Computed values

hexagonal WMoS₂Se₂ in #187, (0001) biaxial strain, ε = +3.6% by rev-vdW-DF2 -> volume 20 Å^3/atom
Ba2ZrTiO6 in P4/mmm, at 16 GPa by PBEsol -> volume 13 Å^3/atom
rhombohedral RuCo₂NiSi₈ in #160, uniaxial strain ε = -1% along [1-100] by MACE-MPA-0 (machine-learned potential) -> volume 14 Å^3/atom
monoclinic Pd₃NiGe₂Si₂ in #6, uniaxial strain ε = +1.5% along [100] by PBE -> volume 15 Å^3/atom